DFT results

DFT-r2SCAN gives monoclinic PtNi₂Si₆ (C2/c) a shear modulus of 45 GPa and a Young's modulus of 124 GPa.
DFT-r2SCAN gives the (111) surface of RhNbO4 (Pbcn) a surface energy of 1.4 J/m².
DFT-HSE06 predicts that rhombohedral K₆Rb₆Cs₂Si₄Te₃F₂₄ (R3̄m) has a calculated band gap of 3.0 eV.
DFT-r2SCAN predicts that tetragonal SnGe₂(1 0 1) (I4₁/amd) has a surface energy of 0.9 J/m².
revTPSS predicts that LaGa2 (P6/mmm) has a density of 6.63 g/cm³ and a states at Fermi level of 0.51 per eV per atom.
RPBE gives the (010) surface of Ti2Nb5Ga3Al20 (Cmmm) (slab: large) an adsorption energy of H by RPBE of -0.02 eV, an adsorption energy of N by RPBE of -1.05 eV and an adsorption energy of H less that of N by RPBE of 1.03 eV.
DFT-HSE06 gives tetragonal In₂ZnGeN₄ (I4̄2m) a calculated least direct gap of 1.53 eV and a calculated band gap with spin-orbit coupling of 1.53 eV.
DFT-r2SCAN predicts that KZn8GaAl10S24 (P1) has a hole self-trapping energy of 1.03 eV and a depth of the self-trapped hole's level of 2.16 eV.
r2SCAN+U+rVV10 gives Ag14Co16Mn4TeO42 (P3) a barrier to sliding of 1.12 meV/Å².
r2SCAN+rVV10 gives rhombohedral Tl₃SbS₃ (R3m) a volume of 28 Å³ per atom.
DFT-r2SCAN gives trigonal Nd₂₈C₂O₄₁ (P3) an energy of formation of -3.4 eV per atom.
r2SCAN+rVV10 predicts that orthorhombic BeZn₃Te₄(1 1 0) (Pmn2₁) has a surface energy of 0.4 J/m².
r2SCANh predicts that Mg16TcSb7N24 (Pm) has a calculated band gap of 1.1 eV.
DFT-r2SCAN predicts that trigonal InSi₅₄As₁₈ (P3̄m1) has a shear modulus of 21 GPa and a Young's modulus of 51 GPa.
DFT-r2SCAN predicts that orthorhombic InAsO₃ (Pnma) has a net moment of 0.0 μB per atom.
DFT-r2SCAN gives v_Ni (q = 0) in orthorhombic NiScP (Pnma) a change of the net moment by a vacancy of 0.00 μB.